Simulation summary

LaCuAl3 (space group I4mm), relaxed using the r2SCAN functional; LAK + Boltzmann transport with a constant relaxation time (remark: the same calculation in r2SCAN missed its lab check on Hall coefficients for a constant mean free path); ordinary weak-field Hall coefficient at 295 K (negative if electron-like) (field along a): 1.64 ×10⁻¹⁰ m³/C; ordinary weak-field Hall coefficient at 295 K (negative if electron-like) (field along c): 0.546 ×10⁻¹⁰ m³/C; ordinary weak-field Hall coefficient at 295 K (negative if electron-like) (averaged over directions): 1.27 ×10⁻¹⁰ m³/C
Si-O bond breaking by H2PO4⁻ in the water-solvated Si(CH3)(OH)2-OSiH3 cluster model of a low-permittivity organosilicate, 3 additional explicit H₂O, etchant at 1 mol L⁻¹, associative reaction path; ωB97M-V/SMD//B3LYP-D4 (remark: this method missed its lab check; the change with temperature is unreliable); Gibbs energy barrier at 80 °C (largest rise from the reactants or any minimum reached first): 83.4 kJ/mol; log10 of the Eyring rate per bond in s⁻¹ (80 °C, 1 mol/L of etchant): 0.5; Gibbs energy barrier at 160 °C (largest rise from the reactants or any minimum reached first): 98.6 kJ/mol; log10 of the Eyring rate per bond in s⁻¹ (160 °C, 1 mol/L of etchant): 1.1
gaseous MoCl(CO)5, name: pentacarbonylchloromolybdenum; ωB97X-D3(BJ); Mo-Cl distance: 2.411 Å; shortest Mo-C distance (center to ligand): 2.033 Å; longest Mo-C distance (center to ligand): 2.086 Å; smallest C-Mo-C angle: 84 degrees; largest C-Mo-C angle: 177 degrees; smallest C-Mo-Cl angle: 88 degrees
AlH(CH3)F adsorbed on the Al/Rh termination of RhAl(110); detailed balance with unit sticking on optB88-vdW//rev-vdW-DF2 (remark: the same calculation in rev-vdW-DF2 missed its lab check on binding energies); log10 of the desorption rate constant in s⁻¹ (200 °C): -10.1; log10 of the desorption rate constant in s⁻¹ (300 °C): -5.3; log10 of the desorption rate constant in s⁻¹ (400 °C): -2.0
gas-phase dissociation SiH2(iPr) → SiH(iPr) + H; PBE0-D3(BJ)//ωB97X-D3(BJ) (remark: not checked against measurements); bond dissociation energy at 0 K: 2.90 eV
gaseous PbS, name: lead monosulfide; ωB97M-V//ωB97X-D3(BJ) (remark: not checked against measurements); vertical ionization energy: 8.97 eV; adiabatic ionization energy: 8.70 eV; vertical electron affinity: 1.00 eV; adiabatic electron affinity: 1.13 eV; anion vertical detachment energy: 1.20 eV
a-Si3N4 with an areal density of 4.3 per nm² for NH2 and 4.3 per nm² for NH, reaction B2H6 → B2H6* (in which its B-H bond parts), 1.16 nm² periodic slab model; r2SCAN+rVV10 (remark: this method missed its lab check on barriers; its edge-sharing tetrahedra may be unusually reactive; one patch of a glass that a learned potential made; the slab has a lower form); activation barrier (from the adsorbed state): 0.10 eV; transition-state energy (relative to the separated reactants): -0.29 eV
amorphous 1:3:6 indium-gallium-zinc oxide, Zn atom (bonded to 3 O and 1 H; to 4 O without the defect; 1.77 Å from the defect) at an O vacancy holding one H (charge -1; as H on metal; the missing O was bonded to 1 In, 1 Ga and 2 Zn; nearest metals Ga at 1.9 Å, Zn at 2.0 Å, Zn at 2.3 Å, In at 2.9 Å and Zn at 3.5 Å); HSE06 on r2SCAN geometries (remark: such values missed their lab check; a learned potential made the glass; it may ionize in a larger cell; metals trap two of the electrons, and in HSE06 such forms are almost never as stable as charge +1); quadrupole coupling C_Q of ⁶⁷Zn: -27.9 MHz
lead interstitial in amorphous InGaZnO4, q = +2, mean over supercells; DFT (r2SCAN) (remark: a learned potential made the glass); Bader charge of Pb (at the start of migration): 1.43 e; net spin moment (at the start of migration): 0 μB; distance from Pb to its nearest atom (at the start of migration): 2.24 Å; strain energy of the glass (at the start of migration): 2.80 eV
reaction Cu(CF3C(O)CC(CF3)O)(cod)* → Cu(cod)* + CF3C(O)CC(CF3)O* on Al-terminated θ-CuAl2(001), cod: 1,5-cyclooctadiene; r2SCAN+rVV10//rev-vdW-DF2 (remark: this method puts whole depositions too far uphill); reaction energy (each species adsorbed separately): -0.58 eV
tetragonal Hf0.5Zr0.5O2:Y,W (P42/nmc, 12.5% Y and 6.25% W relative to all cations), zero stress, one Hf13Zr13Y4W2O64 special quasirandom structure (SQS); DFT (LDA) (remark: the same calculation in r2SCAN+rVV10 missed its lab check; the tetragonal cell is distorted, and is tetragonal only on average; the atoms moved further after the cell was relaxed, which leaves some stress); mean static permittivity (at fixed strain): 31.7; lowest principal static permittivity (at fixed strain): 24.5; middle principal static permittivity (at fixed strain): 34.7; highest principal static permittivity (at fixed strain): 36.1
N(ads) on Ir(111) predosed with F to 13.6 atoms per nm², periodic surface cell of 1.03 square nanometres; r2SCAN+rVV10//rev-vdW-DF2 (remark: the same calculation in rev-vdW-DF2 missed its lab check on clean surfaces); formation energy (against NH3(g) and H2(g)): 1.72 eV; change in adsorption energy from the clean surface (positive if weaker): 1.20 eV
gas-phase dissociative ionization e⁻ + ZnMe2(py) → ZnMe2 + pyridine⁺ + 2 e⁻, py: pyridine; r2SCAN-D4//ωB97X-D3(BJ) (remark: not checked against measurements); thermochemical threshold energy at 0 K: 9.22 eV
reaction NH3* + O* → NH2* + OH* on the Ru(10-15) surface; r2SCAN+rVV10//rev-vdW-DF2 (remark: not checked against measurements); reaction energy (each species adsorbed separately): -0.21 eV
bare (100)-oriented copper surface, ordered monolayer of the thiol C18H38S (R-SH → RS* + ½ H2, R = octadecyl), 1-molecule cell, 3.94 molecules/nm²; r2SCAN+rVV10 on rev-vdW-DF2 geometries (remark: not checked against measurements); work function of the uncoated surface: 4.66 eV
NiSi2 (space group Fm-3m), point defect H_i; RPBE + defect scattering theory (remark: not checked against measurements; the real crystal may never be dilute in its defects; another form may be the real one); residual resistivity in the dilute limit: 0.582 μΩ cm per at.%